Computed values

ZrS2 (R-3m), electrons / HSE06 + spin-orbit coupling / Seebeck coefficient at 300 K (doping 1e+18 per cm³): -566 μV/K / Seebeck coefficient at 300 K (doping 1e+19 per cm³): -369 μV/K / Seebeck coefficient at 300 K (doping 1e+20 per cm³): -184 μV/K / Seebeck coefficient at 300 K (doping 1e+21 per cm³): -51 μV/K